crystal  space group  case  theory  remark  result  experiment
rock-salt barium telluride  -  under biaxial strain of +2% in the (110) plane  PBE+D3(BJ)  -  directionally averaged hole effective mass (harmonic mean) 0.285 m_0; strain energy 6.536 meV per atom; ⟨σ_∥⟩ (tension positive) 1.194 GPa  -
Nb4Fe3RuSb4  P-43m  -  DFT-PBEsol  -  directionally averaged hole effective mass (harmonic mean) 0.942 m_0; modulus of rigidity (Hill average) 81.32 GPa; Young's modulus (Voigt–Reuss–Hill average) 212.6 GPa; ω_max(Γ) of the simulation cell 310.8 cm^-1; ΔE_mix vs. F-43m NbFeSb and F-43m NbRuSb 12.92 meV per atom; ν_VRH 0.307  -
rhombohedral aluminium fluoride  -  -  DFT-PBE  doubtful  directionally averaged hole effective mass (harmonic mean) 3.029 m_0  -
BN (boron nitride)  F-43m, #216  under biaxial strain of -2% in the (111) plane  GLLB-SC  -  directionally averaged hole effective mass (harmonic mean) 0.670 m_0  -
rock-salt LiCl  Fm-3m  at 4 GPa  DFT-PBEsol  -  directionally averaged hole effective mass (harmonic mean) 1.170 m_0  -
wurtzite MgO  P63mc  on the lattice of ZnO  DFT-PBEsol  -  directionally averaged hole effective mass (harmonic mean) 1.040 m_0  -
vacancy-ordered double perovskite cesium tin(IV) chloride  -  under biaxial strain of -1% in the (001) plane  GLLB-SC  doubtful  directionally averaged hole effective mass (harmonic mean) 2.096 m_0  -
GaScIn2N4  R-3m  -  DFT-PBEsol  doubtful  directionally averaged hole effective mass (harmonic mean) 0.443 m_0  -
zinc-blende indium phosphide  -  under 1.5 GPa  DFT-PBEsol  -  directionally averaged hole effective mass (harmonic mean) 0.127 m_0  InP (F-43m) at ambient pressure: hole mass = 0.4 m_e (averaged)
hexagonal Na3Sb  P63/mmc  -  GLLB-SC  -  directionally averaged hole effective mass (harmonic mean) 0.450 m_0  -
cubic boron arsenide  F-43m, #216  under biaxial strain of +3% in the (001) plane  PBE+D3(BJ)  -  directionally averaged hole effective mass (harmonic mean) 0.217 m_0; strain energy 22.09 meV per atom; ⟨σ_∥⟩ (tension positive) 8.248 GPa  -
GaYN2  P-4m2  -  DFT-PBEsol  -  directionally averaged hole effective mass (harmonic mean) 1.375 m_0; modulus of rigidity (Hill average) 32.80 GPa; Young's modulus (Voigt–Reuss–Hill average) 91.15 GPa; elastic stiffness c11 225.2 GPa; elastic stiffness c12 69.03 GPa  -